VAlO4 (P2/c)
functional: HSE06
formation energy: -2.66 eV per atom

La2SrO4 (C2/m)
functional: vdW-DF-C09
theoretical direct band gap: 2.543 eV

Hg5MgSe4Te2 (P3m1)
functional: PBEsol
K0: 46 GPa

AlAgGe (F-43m)
functional: r²SCAN
atomic volume: 19.3 Å3/atom

Al2In3P5 (I-4m2), +2% biaxial strain parallel to (001)
functional: PET-OMat-S (machine-learned potential)
atomic volume: 24.4 Å3/atom

Rh2YB2C (I4/mmm)
functional: PBEsol
phonon-induced electrical resistivity parallel to the basal plane at 300 K: 16.28 uOhm cm
ρph(300 K) along c: 18.04 uOhm cm
e-ph coupling constant: 0.362
electron MFP at 300 K: 8.546 nm

InZr2N (P63/mmc)
functional: PBEsol
remark: without LO-TO splitting
highest-frequency Γ mode without LO–TO splitting: 527 cm-1

InScN2 (P-4m2)
functional: HSE06
theoretical VBM–CBM gap: 2.33 eV